Computed values

rev-vdW-DF2 predicts that GeF2 (germanium difluoride) (space group #19) ((100) in-plane biaxial strain of +1%, no out-of-plane cell relaxation) has a calculated bandgap energy of 4.07 eV.
Tersoff (force field) predicts that SiO2 (space group Fd-3m) (-1% biaxial strain in the (111) plane) has a lowest zone-centre optic mode frequency (negative when imaginary) of -277.9 1/cm.